Computed values

Calculations on the band of the bend of SiH bonded to three Si (8 modes per cell) at the reacting site after the step Si-H* + Hf(MeCp)2Me(OMe) → Si-Hf(MeCp)2(OMe)* + CH4 on Si(100)-(2×1), with one H on each dimer atom (1.2 nm² cell) with rev-vdW-DF2 (remark: the product may have lower forms) yield an intensity-weighted harmonic frequency ΣI_iω_i/ΣI_i of 598 cm^-1.

With PBEsol, we obtain for the band of the O-H stretch of OH bonded to two Zr (3 modes per cell) at the reacting site before the step O-H* + MoO2Cl2 → O-MoO2Cl* + HCl on hydroxylated (001)-oriented monoclinic ZrO₂ surface with 7.5 × 10¹⁴ bridging OH/cm² (1.1 nm² surface cell) (remark: such values missed their lab check in r2SCAN+rVV10) an intensity-weighted harmonic frequency ΣI_iω_i/ΣI_i of 3700 cm^-1.

Calculations on an In–Si defect pair (In_Ga–Si_Ga) in GaN (gallium(III) nitride) (charge +1, C1 symmetry, local vibrational mode: the 4th highest of 7, mainly a stretch of N-Si) with r2SCAN (remark: may lie within the host's longitudinal optical band) yield a harmonic frequency of 763 cm^-1, a harmonic frequency with the defect's ²⁸Si replaced by ³⁰Si of 759 cm^-1 and a harmonic frequency ω with nitrogen-15 substituted for one nitrogen-14 atom at a distance of 1.79 Å from the defect's silicon of 751 cm^-1.

With r2SCAN+rVV10, we obtain for the band of the bend of OH bonded to Si (mixed with the motion of the slab's own bonds; Si-O stretch of OH bonded to Si; the lower in wavenumber of 2 such; 2 modes per cell) at the reacting site before the step O-HfCl3* + N2H4 → O-HfCl2(NHNH2)* + HCl (earlier: HfCl4 binds at O-H and loses Cl as HCl) on α-cristobalite SiO₂(101) surface with 4.9 single silanol groups per nm² (1.6 nm² surface cell) (remark: such values missed their lab check in r2SCAN+rVV10; less sure, as it couples to atoms that were held) an intensity-weighted harmonic frequency ΣI_iω_i/ΣI_i of 863 cm^-1.

With PBEsol, we obtain for the band of the twist of NH2 bonded to Hf and Si (mixed with the wag of NH2 bonded to Hf and Si; the higher in wavenumber of 2 such; one mode per cell) at the reacting site before the step N-HfCl(NH2)2* + NH3 → N-Hf(NH2)3* + HCl (earlier: HfCl4 binds at N-H and loses Cl as HCl, then NH3 replaces the grafted group's Cl with NH2, releasing HCl (twice)) on β-Si₃N₄(0001) functionalized with NH₂ at 6.0/nm² and NH at 6.0/nm² (1.5 nm² surface cell) (remark: such values missed their lab check in r2SCAN+rVV10) a harmonic vibrational frequency of 1048 cm^-1.

Calculations on N on P's site next to Si on In's site in zinc-blende InP (F-43m) (charge +1, C3v symmetry, local vibrational mode: the highest of 6, mainly a stretch of Si-N) with r2SCAN yield a harmonic frequency of 629 cm^-1, a harmonic vibrational frequency (64-site supercell, single k-point) of 635 cm^-1, a harmonic frequency with the defect's ²⁸Si replaced by ³⁰Si of 623 cm^-1 and a localised-mode wavenumber in the harmonic approximation for ¹⁵N rather than ¹⁴N on the defect's N site of 615 cm^-1.

With RPBE at r2SCAN's lattice, we obtain for O on As's site next to Si on Al's site in zinc-blende AlAs (F-43m) (charge 0, C3v symmetry, local vibrational mode: the 2nd highest of 8, mostly of atoms other than the defect's O and Si) (remark: may lie within the host's longitudinal optical band) a harmonic vibrational frequency (64-site supercell, single k-point) of 410 cm^-1.

Calculations on the band of the skeletal bend at Si bonded to four O (mixed with the skeletal bend at O bonded to C and Si; the lower in wavenumber of 2 such; 5 modes per cell) at the reacting site after the step O-H* + Si(OEt)4 → O-Si(OEt)3* + EtOH on a-InGaZnO₄ terminated by OH at an areal density of 6.9 nm⁻² (1.2 nm² surface cell) with PBEsol (remark: such values missed their lab check in r2SCAN+rVV10; one small patch, and a learned potential made the glass; the product may have lower forms; less sure, as it couples to atoms that were held) yield an intensity-weighted harmonic frequency ΣI_iω_i/ΣI_i of 382 cm^-1.

With HSE06, we obtain for O on Se's site next to a vacancy of W in 2H-WSe2 (P63/mmc) (2H polytype, at the measured lattice, charge -3, Cs symmetry, local vibrational mode: the 3rd highest of 4) (remark: may lie within the host's longitudinal optical band) a harmonic frequency of 331 cm^-1.

With HSE06 at r2SCAN's lattice, we obtain for a C–Y defect pair (C_Al–Y_Al) in alpha-aluminum oxide (No. 167) (charge +2, C1 symmetry, local vibrational mode: the highest of 3) (remark: its lab check passed, but had no case like this) a harmonic frequency of 1476 cm^-1.

With rev-vdW-DF2, we obtain for the band of the O-H stretch of weakly hydrogen-bonded OH bonded to three La (the higher in wavenumber of 2 such; one mode per cell) at the reacting site before the step O-HfCl3* + H2O → O-HfCl2(OH)* + HCl (earlier: HfCl4 binds at O-H and loses Cl as HCl) on hydroxylated hexagonal La2O3(0001), with 10.0 OH per nm² (1.2 nm² cell) (remark: such values missed their lab check in r2SCAN+rVV10; one of several forms of this termination) a harmonic vibrational frequency of 3605 cm^-1.

Calculations on Ti on Hf's site next to interstitial H in monoclinic HfO2 (P21/c) (charge 0, C1 symmetry, local vibrational mode: the highest of 3, mainly a stretch of O-H) with RPBE at r2SCAN's lattice (remark: rough, as the stretch pulls hard on its neighbours) yield a harmonic frequency of 3254 cm^-1.

Calculations on interstitial N in wurtzite AlN (P63mc) (charge +3, Cs symmetry, local vibrational mode: the only one, mainly a stretch of N-N) with r2SCAN yield a harmonic frequency of 2124 cm^-1, a localised-mode wavenumber in the harmonic approximation for ¹⁵N rather than ¹⁴N on the defect's N site of 2090 cm^-1 and a harmonic LVM frequency (¹⁵N instead of ¹⁴N on one atom 1.13 Å away from the defect nitrogen) of 2087 cm^-1.

With PBEsol, we obtain for the band of the C-H stretch of CH3 bonded to Mo and Si (the 3rd highest in wavenumber of 3 such; one mode per cell) at the reacting site after the step SiHMe3 → SiMe3* + H* on clean (110) surface of molybdenum (1.1 nm² surface cell) (remark: such values missed their lab check in r2SCAN+rVV10; the product may have lower forms) a harmonic vibrational frequency of 2413 cm^-1.

Calculations on Li on Zn's site next to a vacancy of Se in zinc-blende ZnSe (F-43m) (charge +1, C3v symmetry, local vibrational mode: the only one, 2-fold degenerate) with RPBE at r2SCAN's lattice (remark: the structure may be metastable in r2SCAN) yield a harmonic vibrational frequency (64-site supercell, single k-point) of 438 cm^-1.